Simulation summary

| Formula | Symmetry | Case | Theory | Result |
|---|---|---|---|---|
| Sc3RuC4 | Immm | no spin | r²SCAN | density 5.13 g/cm³; cohesive energy 6.69 eV/atom; states at Fermi level 0.326 per eV per atom |
| Cr₃GeSiV₃ | Ia-3 | - | PBEsol | density 7.09 g/cm³; energy above competing phases -2 meV/atom; states at Fermi level 0.43 per eV per atom |
| In2BiTe | R-3m | - | r²SCAN | density 7.74 g/cm³; energy above competing phases 95 meV/atom; cohesive energy 2.53 eV/atom; states at Fermi level 0.36 per eV per atom |
| B₂S₉Se₆W₆ | P31m | - | r2SCAN+rVV10 | density 7.09 g/cm³; energy above competing phases 33 meV/atom; cohesive energy 5.32 eV/atom |
| β′-lithium nickel phosphate | - | - | r2SCAN+U | density 3.99 g/cm³; energy above competing phases -13 meV/atom |
| Ba₈InO₂₄Sb₆Tl | I-4m2 | - | r2SCAN+rVV10 | density 7.09 g/cm³; energy above competing phases 26 meV/atom; cohesive energy 4.99 eV/atom |
| MoN₈Ti₇ | Fm-3m | - | r²SCAN | density 5.91 g/cm³; cohesive energy 6.53 eV/atom; states at Fermi level 0.403 per eV per atom |
| Cs₂N₄O₃ | P2₁ | - | r2SCAN+rVV10 | density 3.66 g/cm³; energy above competing phases 42 meV/atom; cohesive energy 4.00 eV/atom |
| ordered Mg₀.₂Cd₀.₈S | I-4 | - | r2SCAN+rVV10 | density 4.31 g/cm³; energy above competing phases 13 meV/atom; cohesive energy 3.20 eV/atom |
| P₂S₃ (diphosphorus trisulfide) | C2 | - | r2SCAN+rVV10 | density 2.27 g/cm³; cohesive energy 3.44 eV/atom |
| N₂O₉Si₂Ta₆ | P-3m1 | - | PBEsol | density 10.14 g/cm³; energy above competing phases 125 meV/atom; states at Fermi level 0.12 per eV per atom |
| ordered ZnGa₀.₅Al₀.₅ | R-3m | - | r2SCAN+rVV10 | density 6.11 g/cm³; cohesive energy 2.49 eV/atom; states at Fermi level 0.317 per eV per atom |
| AlZr₅ | P-6m2 | - | r²SCAN | density 6.06 g/cm³; cohesive energy 5.41 eV/atom; states at Fermi level 0.812 per eV per atom |
| Ge2W3O13 | P1 | - | r²SCAN | density 5.61 g/cm³; energy above competing phases 76 meV/atom; cohesive energy 5.88 eV/atom |
| L12 Ga₃Lu | - | - | PBEsol | density 9.03 g/cm³; states at Fermi level 0.43 per eV per atom |
| AgB₃HfMg | P-3m1 | - | r²SCAN | density 7.89 g/cm³; energy above competing phases 50 meV/atom; cohesive energy 5.50 eV/atom; states at Fermi level 0.14 per eV per atom |
| HfN₄TiZn₂ | Pc | - | PBEsol | density 7.66 g/cm³; energy above competing phases 30 meV/atom |
| Nb2ON2F | Cmmm | - | PBEsol | density 5.86 g/cm³; energy above competing phases 38 meV/atom; states at Fermi level 0.17 per eV per atom |
| Ca₃Ge₄La | Pmm2 | - | r²SCAN | density 4.52 g/cm³; energy above competing phases 22 meV/atom; cohesive energy 4.01 eV/atom; states at Fermi level 0.40 per eV per atom |
| TiW | Fd-3m | - | r²SCAN | density 11.93 g/cm³; energy above competing phases 36 meV/atom; cohesive energy 6.34 eV/atom; states at Fermi level 1.38 per eV per atom |
| AgCuGeMgTe₄ | I-4 | - | r²SCAN | density 5.36 g/cm³; cohesive energy 2.99 eV/atom |
| B₃BeMn | Pmn2₁ | - | r²SCAN | density 4.26 g/cm³; energy above competing phases 100 meV/atom; cohesive energy 5.27 eV/atom; states at Fermi level 0.01 per eV per atom |
| PbNd3Sn3TaO14 | P21 | - | r²SCAN | density 7.73 g/cm³; energy above competing phases 100 meV/atom |
| CNb₂Rh | R-3m | - | PBEsol | density 9.14 g/cm³; energy above competing phases 112 meV/atom; states at Fermi level 0.67 per eV per atom |